| Compound | Symmetry | System | Functional | Result |
|---|---|---|---|---|
| FeCo2Al3 intermetallic | P4/mmm | (0 0 1) face, top layer Fe, then Al | r2SCAN meta-GGA | electron work function 4.28 eV |
| Ga2 Ge1 O5 | Cmcm | V_{O}, 8f (0, 0.31, 0.59), growth conditions giving the lowest defect formation energy | r2SCAN with HSE06 band edges | formation energy at the VBM for charge state +2 -4.97 eV |